{"formula": "GeS2 in the amorphous state", "case": "one H2O molecule, diffusion bottleneck in a single cell, its center 2.45 Å from the closest atom of the guest-free glass, closest contact d(H–S) = 2.22 Å", "xc": "r²SCAN+rVV10", "remark": "not checked against measurements; a learned potential made the glass", "energy barrier for permeation from the gas phase to the highest saddle point on the most favourable path through the glass [eV]": -0.09, "diffusion barrier (highest point on the lowest-barrier path through the glass, relative to the lowest-energy site) [eV]": 0.54, "change in the permeation barrier due to zero-point motion [eV]": 0.07}